Simulation summary

Formula, Space group, System, Method, Remark, Result
Al3Ga5As8, P1, -, HSE06@PBE, -, calculated widest band gap in the vicinity of the Fermi level 1.370 eV; calculated HOMO-LUMO gap 1.370 eV
tetragonal Cu2 O2 Sr1, I4₁/amd, -, DFT-PBEsol, -, cell volume per atom 14.4 Å³/atom
monoclinic Pt3 S2 Se4, C2/m, "(010) surface, 5.6 Å thin film", DFT-PBEsol, -, work function 5.49 eV
trigonal Cd2 Hg1 Se1 Te2, P3m1, -, Stillinger-Weber (force field), without LO-TO splitting, maximum zone-center phonon frequency (no LO-TO splitting) 238 1/cm